Computed values

MVS run on PtGeS (space group Pca21), (100) surface, 8.8 Å film finished: E_vac − E_VBM = 5.01 eV